First-principles data

With AM05, we obtain for MnCo4Fe (P3m1) (remark: doubtful) a calculated VBM–CBM gap of 0.00 eV.
Calculations on LuMoO4Br (P-1) (+1.6% uniaxial strain along [001]) with PBEsol yield a total energy per atom referenced to zero strain of 1.230 meV/atom and a σ_uniaxial (tensile > 0) of 1.448 GPa.
Calculations on IrPSe (P213) with PET-OMat-S (machine-learned potential) yield a ΔEf of -0.64 eV/atom.
Calculations on CuCo3Ca2 (R-3m) (keeping the Ca2Co3Au lattice) with PBEsol yield an average DOS within approximately ±0.2 eV of the Fermi level of 0.792 states/eV per atom, a spin polarization near the Fermi level of -50.19 % and a maximum site-projected spin moment of 1.383 μB.
With HSE06, we obtain for AlGaSrSe4 (P4/nbm) a volume of 27.2 Å³/atom.
Calculations on Zn2Rh3Sb (P-3m1) (uniaxial [11-20] strain of +2%) with PET-OMat-S (machine-learned potential) yield a wavenumber of the lowest-lying optical phonon at the Brillouin zone centre (negative if imaginary) of 92.58 1/cm.
Calculations on Al5AsSb4 (Cm) with PBEsol yield a calculated VBM–CBM gap of 0.99 eV.
With r²SCAN, we obtain for ZnHg3Se2Te2 (Cmm2) a volume of 30.6 Å³/atom.
With HSE06, we obtain for MgLaY (I4mm) a ΔEf of -0.08 eV/atom.
Calculations on Ti3ZrN2 (Amm2) with r²SCAN yield a ΔEf of -1.41 eV/atom.
Calculations on Zr2Ta2GeSi (P4mm) with SCAN (remark: doubtful: it includes the strain energy of another functional's geometry) yield a ΔEf of -0.26 eV/atom.
With r²SCAN, we obtain for NiSiGe (Pmn21) an average DOS within approximately ±0.2 eV of the Fermi level of 0.328 states/eV per atom.
Calculations on Au3Rb2CsP2 (R-3m) with LDA yield a conduction-band effective mass of 0.21 mₑ.
With r²SCAN, we obtain for Ga2Au5Cu (I4/mmm) a volume of 16.4 Å³/atom.
With r²SCAN, we obtain for Bi3Rh4Nb4Sb (P-43m) a wavenumber of the lowest-lying optical phonon at the Brillouin zone centre (negative if imaginary) of 53.75 1/cm.
Calculations on PbZr4Y4Sb3 (I4mm) with PET-MAD-S 1.6 (machine-learned potential) yield an incompressibility of 69 GPa.